Simulation summary

* Si(100) (2×1) reconstructed surface with every dimer atom capped by one H, reaction Si-H* + Hacac → Si-acac* + H2 (Hacac = acetylacetone (enol)), surface cell area 1.18 nm²: optB88-vdW//r2SCAN+rVV10 (remark: not checked against measurements) E(adsorbed products) − E(separated reactants) -0.69 eV, reaction energy to the fully separated products, referenced to the separated reactants -0.58 eV, product desorption energy 0.10 eV